DFT results

Na substituting for Hf in AlB2-type HfB2 (space group P6/mmm) (1 in 8) was studied in DFT (r2SCAN), where its DOS near E_F (about ±0.4 eV) equals 0.128 states/eV per atom.

Within DFT (r2SCAN), the point defect Cu(Ni) in Rh₇Ni (space group Fm3̄m) (1-in-4 replacement) is found to have a DOS near E_F (about ±0.4 eV) of 1.185 states/eV per atom, a spin polarisation of the electronic states near the Fermi level of -9.43 %, a net spin magnetic moment per cell of 11.48 μ_B and a maximum site-projected spin moment of 1.167 μ_B.

The point defect V(In)⁰ (12-fold site) in ZrIrIn₅ (space group P4/mmm) (periodic cell with 28 atoms) was studied in DFT (r2SCAN), where its DOS near E_F (about ±0.4 eV) equals 0.371 states/eV per atom.

Within DFT-LDA, the point defect v(C)⁰ in V₃SiC (space group Pnma) (periodic cell with 40 atoms) is found to have a DOS near E_F (about ±0.4 eV) of 0.662 states/eV per atom.

Within GAM, NiAuAgIn2 (space group P3m1) is found to have a DOS near E_F (about ±0.4 eV) of 0.476 states/eV per atom.

The point defect Fe(Mo) (next to 2 S and 4 Se) in a sheet of NbMo₃S₄Se₄ (16.7% Fe doping) was studied in DFT (PBEsol) (remark: doubtful: the average over energy may be far from the value at the Fermi level itself, and can even change the other way), where its DOS near E_F (about ±0.4 eV) equals 0.234 states/eV per atom.

Within GFN1-xTB (tight binding), Pt₅S₅Se₄Te (space group P3m1) is found to have a DOS near E_F (about ±0.4 eV) of 0.268 states/eV per atom.

Within DFT (PBEsol), WTi₂IrO₈ (space group Cmm2) is found to have a DOS near E_F (about ±0.4 eV) of 0.195 states/eV per atom, a G_VRH of 100.8 GPa, a VRH Young's modulus of 266.5 GPa and a ν_VRH of 0.322.

Within optB88-vdW, a neutral Al-on-Mg antisite in MgPtAl5 (space group P4/mmm) (28-atom cell) is found to have a DOS near E_F (about ±0.4 eV) of 0.346 states/eV per atom.

The point defect Te(Se) (site 3 of 4) in Nb₂WReSe₈ (space group Pmm2) (1-in-16 replacement) was studied in DFT (PBEsol) (remark: doubtful: the cells may differ in a second way, such as a distortion that only some of them made, so their differences needn't come from the stated change), where its DOS near E_F (about ±0.4 eV) equals 0.495 states/eV per atom, its net spin magnetic moment per cell equals 0.487 μ_B and its maximum site-projected spin moment equals 0.245 μ_B.

The point defect Ti(Hf)⁰ in Hf₆TiN₇ (space group R3̄) (periodic cell with 28 atoms) was studied in DFT-LDA, where its DOS near E_F (about ±0.4 eV) equals 0.351 states/eV per atom.

Y₂Ir₄CoSi₃ (space group P4̄m2) was studied in r2SCAN+rVV10, where its DOS near E_F (about ±0.4 eV) equals 0.461 states/eV per atom, its spin polarisation of the electronic states near the Fermi level equals -3.03 % and its maximum site-projected spin moment equals 2.015 μ_B.

The point defect V(Au)⁰ (site 1 of 7) in Pd₃Au₁₃ (space group Amm2) (periodic cell with 32 atoms) was studied in hybrid DFT (HSE06), where its DOS near E_F (about ±0.4 eV) equals 0.236 states/eV per atom.

The point defect Si(Ge)⁰ (site 4 of 7) in Ge₇Si₂C₃ (space group Cm) (periodic cell with 36 atoms) was studied in DFT (r2SCAN), where its DOS near E_F (about ±0.4 eV) equals 0.049 states/eV per atom.

Within hybrid DFT (HSE06), the point defect Zn(Pd)⁰ (site 2 of 4) in Ta₂Pd₉Zn (space group P4/mmm) (periodic cell with 24 atoms) is found to have a DOS near E_F (about ±0.4 eV) of 0.426 states/eV per atom.

Within DFT (PBEsol), La2Ir3NiP4 (space group P-4m2) is found to have a DOS near E_F (about ±0.4 eV) of 0.544 states/eV per atom.

Within r2SCAN+SOC, Zr substituting for Ti (next to 8 Fe) in Ti4Fe3Ni (space group Pmmm) (1 in 16) is found to have a DOS near E_F (about ±0.4 eV) of 0.731 states/eV per atom.

Within DFT (r2SCAN), YNi₄Si (space group Cmmm) is found to have a DOS near E_F (about ±0.4 eV) of 0.601 states/eV per atom.

Within HSE12s, Zr₄Cd₂O (space group P1̄) is found to have a DOS near E_F (about ±0.4 eV) of 0.643 states/eV per atom.

The point defect Al(Ge) in Ru₄Zn₂GaGe (space group P4/mmm) (1-in-4 replacement) was studied in DFT (r2SCAN), where its DOS near E_F (about ±0.4 eV) equals 0.991 states/eV per atom.

Within BEEF-vdW, the point defect Nᵢ⁰ in HfTa₅C₅ (space group C2/m) (periodic cell with 33 atoms) is found to have a DOS near E_F (about ±0.4 eV) of 0.310 states/eV per atom.

Within HISS, a neutral Al vacancy (site 3 of 3) in SrAl12 (space group I4/mmm) (52-atom cell) is found to have a DOS near E_F (about ±0.4 eV) of 0.346 states/eV per atom.

Within DFT-LDA, the point defect Ru(Sn)⁰ in Ru₂GeSn (space group P4/mmm) (periodic cell with 32 atoms) is found to have a DOS near E_F (about ±0.4 eV) of 0.517 states/eV per atom.

Within DFT (PBEsol), Ag₃GaBi₃S₈ (space group R3̄m) is found to have a DOS near E_F (about ±0.4 eV) of 0.269 states/eV per atom.

V2MoFe (space group Pmma) was studied in vdW-DF (remark: doubtful), where its DOS near E_F (about ±0.4 eV) equals 0.899 states/eV per atom, its spin polarisation of the electronic states near the Fermi level equals 17.67 % and its maximum site-projected spin moment equals 1.187 μ_B.

FePd₆Zn₅ (space group C2/m) was studied in BEEF-vdW, where its DOS near E_F (about ±0.4 eV) equals 0.408 states/eV per atom, its spin polarisation of the electronic states near the Fermi level equals -40.97 % and its maximum site-projected spin moment equals 3.060 μ_B.

Within DFT-LDA, TiVInC (space group P-3m1) is found to have a DOS near E_F (about ±0.4 eV) of 0.547 states/eV per atom.

Within AM05, B2 TiCo is found to have a DOS near E_F (about ±0.4 eV) of 1.224 states/eV per atom, a spin polarisation of the electronic states near the Fermi level of 10.53 % and a maximum site-projected spin moment of 0.747 μ_B.

A neutral Se vacancy (next to 2 In and 1 Sn) in InSnSe3 (space group P-1) (30-atom cell) was studied in DFT (PBEsol) (remark: doubtful: the average over energy may be far from the value at the Fermi level itself, and can even change the other way), where its DOS near E_F (about ±0.4 eV) equals 0.198 states/eV per atom.

The point defect Mo(Ti) in ZrTiAs₂ (space group P6₃mc) (1-in-8 replacement) was studied in hybrid DFT (HSE06), where its DOS near E_F (about ±0.4 eV) equals 0.336 states/eV per atom.

A neutral Ga vacancy (site 1 of 4) in La2AgGa10 (space group C2/m) (26-atom cell) was studied in DFT (r2SCAN) (remark: doubtful: the k-mesh, or the interpolation on it, may be too coarse), where its DOS near E_F (about ±0.4 eV) equals 0.316 states/eV per atom.

Within r2SCAN+rVV10, a neutral Mn-on-Sb antisite in MnSnSb2O8 (space group Cmmm) (24-atom cell) (remark: not the ground state) is found to have a DOS near E_F (about ±0.4 eV) of 0.145 states/eV per atom, a spin polarisation of the electronic states near the Fermi level of 99.24 %, a net spin magnetic moment per cell of 12 μ_B and a maximum site-projected spin moment of 3.948 μ_B.